Calculated properties

| crystal | symmetry | case | theory | shortest W-C distance (among the unstrained crystal's neighbours, at the highest stress) [Å] | longest W-C distance (among the unstrained crystal's neighbours, at the highest stress) [Å] |
|---|---|---|---|---|---|
| WC (tungsten carbide) | P-6m2 | WC structure, sheared on the (10-11) plane in the [-12-10] direction, all other stresses zero | DFT-r2SCAN | 2.1 | 2.51 |